| formula | case | theory | remark | net number of Ru atoms deposited per unit area per cycle at 100 °C [atoms/nm²] |
|---|---|---|---|---|
| thermal ALD of Ru on Ru(0001) from Ru(tmm)(CO)3, then HI, then H2 | doses: 10 Pa for 2 s then 100 Pa for 10 s then 100 Pa for 10 s, with 5 s purges, tmm: trimethylenemethane | a mean-field microkinetic model on RPBE//rev-vdW-DF2 (worse than guessing on published processes) | this model missed its lab check; the model has no sink for the precursor's carbon, so any that stays limits growth; no growth of Ru, with solid C favoured; that may be false, as this functional puts deposition too far uphill | 0.032 |